First-principles data

galena (PbS) (Fm-3m), neutral S vacancy, 32-atom cell
functional: vdW-DF
remark: doubtful
net spin magnetisation per cell: 0.136 Bohr magnetons
maximum site-projected spin moment: 0.015 Bohr magnetons

nitratine (nitrate of soda) (R-3c), fluorine atom occupying an oxygen lattice site (FO), x_F = 16.7%
functional: DFT-LDA
net spin magnetisation per cell: 1 Bohr magnetons
maximum site-projected spin moment: 0.461 Bohr magnetons

Na3SbO3 (I-43m), neutral lithium interstitial (Li_i), 28-site supercell
functional: GGA-PBEsol
net spin magnetisation per cell: 1 Bohr magnetons
maximum site-projected spin moment: 0.023 Bohr magnetons

GaAl6As7 (Cm), neutral arsenic vacancy (VAs) (site 6 of 7), 42-site supercell
functional: GGA-PBEsol
remark: doubtful: the moment doesn't fit the electron count, so bands are partly filled on this k-mesh
net spin magnetisation per cell: 0.764 Bohr magnetons
maximum site-projected spin moment: 0.194 Bohr magnetons